rVV10 predicts that SnWS₄ (space group P6̄m2) has a V/N of 21 Å^3/atom.
GGA-PBEsol gives Sn₃PbTe₄ (space group Cmmm) an isotropic shear modulus μ (Hill approximation) of 29.11 GPa, a polycrystalline Young's modulus (Hill) of 72.22 GPa, a ν (Hill average) of 0.241, a polycrystalline longitudinal sound velocity of 3.480 km s⁻¹, a polycrystalline transverse sound velocity of 2.034 km s⁻¹ and a Debye temperature Θ_D from the average sound velocity of 212.2 K.
r²SCAN predicts that ZnPtIrCa₂ (space group Cm) has a near-Fermi-level density of states (DOS, window half-width ≈ 0.4 eV) of 0.337 states/eV per atom and a frequency of the highest optical mode at Γ in the computed cell of 235.7 1/cm.
DFT-LDA predicts that MnSb2 (space group I4/mcm) (remark: doubtful) has a spin polarization near the Fermi level of 0.02 %.